Simulation summary

We ran HSE06 on r²SCAN geometries on an O atom (bonded to 1 In, 1 Ga and 1 Zn at 1.80 to 2.06 Å) in InGaZnO4 in a low-density amorphous state at 4.75 g/cm³ (defect-free, melt-quenched sample 4) (remark: such values missed their lab check; a learned potential made the glass) and found that its ¹⁷O QCC (C_Q) is 4.44 MHz.